Calculated properties

VFeLiO4 in Pnma, orthorhombic; r²SCAN+U; maximum local magnetic moment: 3.42 μB; μ_0M_s: 0.00 T; energy advantage of parallel spin alignment over the best alternative arrangement: -26 meV per magnetic atom
CrLiF6 in P-1, triclinic; r²SCAN+U+rVV10; V/N: 13.0 Å3/atom
Al5GeSe4 in P31m, trigonal; r2SCAN; mass density: 3.46 g/cm3; E_hull (compound itself excluded from the hull): 91 meV per atom; energy of cohesion: 3.82 eV per atom; total density of states (TDOS) at E_F: 0.08 per eV per atom
MoSc2Si2 in Immm, orthorhombic; r2SCAN; mass density: 4.64 g/cm3; E_hull (compound itself excluded from the hull): 138 meV per atom; energy of cohesion: 5.23 eV per atom; total density of states (TDOS) at E_F: 0.54 per eV per atom
CuTcO4 in I-4; HSE06; calculated band gap E_g: 1.93 eV
SnZr2Si3 in Cmcm, orthorhombic; r2SCAN; V/N: 18.6 Å3/atom
In2P3N7 in C2, monoclinic; r2SCAN; formation energy: -0.36 eV per atom
normal spinel Mg2SnO4 in Fd-3m; r2SCAN; net spin moment: 0.00 μ_B/atom